interstitial K in amorphous TiN, relaxed from the largest voids, mean over sites; RPBE on r2SCAN geometries (remark: the same calculation in r2SCAN missed its lab check; a learned potential made the glass; the glass settled further at some sites; an estimate, as the glass settled further at some sites; single hops understate the barrier to diffusion); saddle-point energy of the lowest-barrier hop relative to bulk K 5.23 eV
interstitial Ge in amorphous Ru46W28N26, relaxed from the largest voids, mean over sites; PBEsol on r2SCAN geometries (remark: the same calculation in r2SCAN missed its lab check; a learned potential made the glass; other atoms move most in some hops; an estimate, as the glass settled further at some sites; single hops understate the barrier to diffusion); saddle-point energy of the lowest-barrier hop relative to bulk Ge 1.19 eV